Within rev-vdW-DF2, the reaction Ti(CH3NCH2)(N(CH3)2)Cl2* → Ti(N(CH3)2)Cl2* + CH3NCH2* on Si/Ti-terminated Ti5Si3(0001) (remark: this method puts whole depositions too far uphill; the program warned about an electronic state) is found to have a reaction energy (each species adsorbed separately) of -1.07 eV. The etch step *Al + *OH + HI(g) → *Al-I + H2O(g) (HI turning OH into H2O) on hydroxylated (0001) surface of α-Al2O3, with terminal and bridging OH at 5.1 and 5.1 nm⁻² respectively (1.37 nm² slab model) was studied in HSE06-D3(BJ)//r2SCAN+rVV10 (remark: not checked against measurements), where its reaction energy (from the separated reactants to the separated products) equals -0.49 eV, its reaction energy (from the separated reactants to the adsorbed products, before desorption) equals -1.21 eV and its desorption energy of the gaseous product equals 0.72 eV. The reaction O-H* + SiMeCl3 → O-SiMeCl2* + HCl (first ligand exchange) on hydroxylated monoclinic HfO2(-111) surface bearing 2.3 terminal OH and 2.3 bridging OH per nm² (lateral cell size 1.31 nm²) was studied in HSE06-D3(BJ)//r2SCAN+rVV10 (remark: not checked against measurements), where its reaction energy (from the separated reactants to the separated products) equals -1.08 eV, its reaction energy (from the separated reactants to the separated products, at the best site found) equals -1.22 eV, its reaction energy (from the separated reactants to the adsorbed products, before desorption) equals -1.70 eV and its desorption energy of the gaseous product equals 0.62 eV. the reaction cyclo[CCCH2CH2CCHCH2CH2]* → cyclo[CCCH2CH2CCCH2CH2]* + H* on Ir(100) was studied in RPBE//rev-vdW-DF2 (remark: not checked against measurements), where its reaction energy (each species adsorbed separately) equals -0.44 eV. The reaction GeH3* → GeH2* + H* (decomposition of an adsorbed fragment; the group's H moves to a surface Ge atom that is two bonds from its site, and its Ge atom bonds to a surface Ge atom that is two bonds from its site) at the two atoms of one dimer (Ge-GeH3 and Ge-H) on otherwise clean Ge (001)-2×1 surface with +1.5% in-plane lattice strain (lateral cell area of 2.64 nm²) was studied in HSE06-D3(BJ)//r2SCAN+rVV10 (remark: not checked against measurements), where its reaction energy (to the product, at the best site found) equals -0.30 eV. Within HSE06-D3(BJ)//r2SCAN+rVV10, the reaction Al(CH3)3(g) → Al(CH3)2* + CH3* (dissociative adsorption; Al(CH3)2 goes to the N rest atom and CH3 to the Al adatom) at an adatom and the nearest rest atom (bare Al and bare N) on clean AlN(000-1) 2x2, Al adatom model (lateral cell area of 1.00 nm²) (remark: not checked against measurements; other bonds change too) is found to have a reaction energy (from the separated reactants to the product) of -5.95 eV. Within RPBE//rev-vdW-DF2, the reaction cyclo[CCHCHCHCH]* → cyclo[CCCHCHCH]* + H* on Sc/Si-terminated ScSi(010) (axes c < a < b) (remark: not checked against measurements) is found to have a reaction energy (each species adsorbed separately) of 0.40 eV. The etch step *AsH2 + *AsH → *As + AsH3(g) (AsH3 forming from AsH2 and a neighbouring AsH; once the site has reacted with 3 HF) on clean GaAs(110) surface (1.35 nm² slab model) was studied in r2SCAN+rVV10 (remark: not checked against measurements; other bonds change too; the initial surface may have a lower form; the reference surface relaxed to a lower form), where its reaction energy (to the separated products, at the best site found) equals 1.23 eV. Within r2SCAN+rVV10//rev-vdW-DF2, the reaction Rh(MeCp)* → Rh* + (MeCp)* on Rh(100) (remark: this method puts whole depositions too far uphill; a ligand is bound by another atom than usual; an adsorbate's ring lies on the surface, and has nearly left its metal) is found to have a reaction energy (each species adsorbed separately) of -0.11 eV. Within optB88-vdW//rev-vdW-DF2, the reaction SiH3OC(CH3)(CHC(CH3)(O))* ⟶ acac* + SiH3* on a NiSi(010) slab terminated by Ni and Si (cell axes ordered b < a < c) (acac: acetylacetonate) (remark: not checked against measurements; a lower, chelated state may have been missed; a pose with a barely broken bond is lower) is found to have a reaction energy (each species adsorbed separately) of -0.49 eV. The reaction O-H* + O-SnBr3* → (O)2SnBr2* + HBr (later ligand exchange; following O-H* + SnBr4 → O-SnBr3* + HBr; the grafted Sn is bonded to one O and one OH of the surface) on hydroxylated (110) face of rutile SnO2 with 4.7 terminal OH and 4.7 bridging OH per nm² (lateral cell area of 1.29 nm²) was studied in r2SCAN+rVV10 (remark: not checked against measurements; sensitive to the slab's thickness), where its reaction energy (to the separated products) equals 1.42 eV, its reaction energy (to the adsorbed products, before desorption) equals 1.13 eV and its desorption energy of the gaseous product equals 0.29 eV. Within PBE0-D3(BJ) on r2SCAN+rVV10 geometries, the reaction B-N + H2S → B-SH + H-N of one molecule with one B-N bond in sp²-bonded amorphous phase of BN (minimum over the sampled bonds of this type) (remark: the same calculation in r2SCAN+rVV10 missed its lab check on reaction energies; the glass is a bond-switching model) is found to have a reaction energy (from the free gas and the empty glass, negative if favourable) of -2.15 eV. Within optB88-vdW//rev-vdW-DF2, the reaction Ta(N(CH3)2)5* + H* → Ta(N(CH3)2)4* + HN(CH3)2* on N-terminated ε-TaN(10-11) (remark: this method puts whole depositions too far uphill) is found to have a reaction energy (each species adsorbed separately) of -1.63 eV. The ligand transfer F* + HCl → Cl* + HF, which hands Cl to a top Y atom (originally bonded to 3 O and 3 F) on F-terminated bixbyite Y2O3(111) (3.1 F nm⁻²) (A = 1.94 nm² per surface cell) was studied in r2SCAN+rVV10 (remark: not checked against measurements; the ligand ends on another atom), where its reaction energy (from the separated reactants to the separated products) equals -0.40 eV. Within optB88-vdW//rev-vdW-DF2, the reaction vtms* → Si(CH3)3* + CH2CH* on Al/Cu-terminated η2-CuAl(001) (axes b < c < a) (vtms: vinyltrimethylsilane, SiC5H12) (remark: not checked against measurements) is found to have a reaction energy (each species adsorbed separately) of 0.61 eV. Within PBE0-D3(BJ) on r2SCAN+rVV10 geometries, the reaction Ta-N + CH3OH → Ta-OCH3 + H-N of one molecule with one Ta-N bond in Ta3N5 with an amorphous structure (minimum over the sampled bonds of this type) (remark: the same calculation in r2SCAN+rVV10 missed its lab check on reaction energies; a learned potential made the glass; the search is unsure in glasses with a metal; the attacked bond doesn't fully break) is found to have a reaction energy (from the free gas and the empty glass, negative if favourable) of -0.17 eV.